Simulation summary

We ran HISS on substitutional zinc (Zn_Al) near the interface in an amorphous Al2O3-on-InGa3Zn2O8 stack, both layers amorphous (0.7 Å into the amorphous Al2O3 from interface 1, at a site bonded to 6 O) (remark: one site in one model; shallow levels aren't counted) and found that its thermodynamically stable charge state with EF at the valence band maximum of amorphous InGa3Zn2O8 is 1 e and its charge state of lowest formation energy at the conduction band minimum of amorphous InGa3Zn2O8 is -1 e.